Simulation summary

formula; system; method; remark; segregation energy at the most favorable site relative to the corresponding bulk NiAl site, negative if segregating [eV]
F (interstitial) at a grain boundary in NiAl (CsCl prototype, symmetric tilt, Σ5 (210)[001]); 1.36 solute atoms per nm²; r2SCAN; not checked against measurements; -2.04